Th$_7$Co$_3$(0001) in P6$_3$mc, nonmagnetic calculation by r2SCAN+rVV10 → surface energy 1.42 J/m2
PdCuPb in P6$_3$/mmc by r2SCAN+rVV10 → volume 16.9 Å³/atom